GaAgNi$_{8}$Zr$_{2}$ (space group R3m), biaxially strained by -1% in the (0001) plane / PBE / ε$_{⊥}$ (normal to the (0001) plane): 0.823 %